Simulation summary

* indium zinc oxide (amorphous, 1 In per 1 Zn), O atom (bonded to 3 In and 1 Zn; 2.92 Å from the defect) at an O vacancy holding two H (charge +2; as one H on metal and a hydroxyl; the missing O was bonded to 2 In and 2 Zn; nearest metals Zn at 1.9 Å, In at 2.1 Å, Zn at 2.6 Å, In at 3.0 Å and In at 3.6 Å): r2SCAN meta-GGA (remark: not checked against measurements; a learned potential made the glass; without the cell's charged background, about 0.2 eV higher per unit of positive charge; with the core hole its sign may differ) O 1s binding energy shift in the initial-state approximation, relative to the O mean in the pristine film 0.20 eV, change in the atom's initial-state O 1s binding energy on introducing the defect -0.03 eV
* periclase (MgO), (B_{Mg} + B_{Mg}) complex, charge +1, spin 1/2, about C2 symmetry, nucleus: O with 6 Mg at 2.08 to 2.20 Å, 2.79 Å from the atom with the most spin, mean of 2 alike: DD-PBE0 on HSE06 geometries (remark: this charge is never the stable one) a_iso(¹⁷O) -1.58 MHz, uniaxial hyperfine constant b of the oxygen-17 nucleus (A∥ = a + 2b) -0.32 MHz, ¹⁷O quadrupolar coupling constant CQ 0.65 MHz, net unpaired spin inside the atomic Voronoi polyhedron 0.000 electrons